formula & case & theory & remark & shortest bond length W-C [Å] & longest bond length W-C [Å] & shortest bond length W-Ru (to the surface) [Å] & longest bond length W-Ru (to the surface) [Å] & height above the adsorbate-free surface's top heavy atom [Å] \\
\hline
0.25 ML O(hcp)/Ru(0001)-(2×2) & W atom (in C5O5W; bonded to 5 C, and to 3 Ru of the surface) of reacted W(CO)6 (split into C5O5W (on Ru) and CO (on Ru)), θ = 0.99 nm⁻² & r²SCAN+rVV10 & other products may be lower & 2.00 & 2.07 & 2.74 & 2.84 & 1.3 \\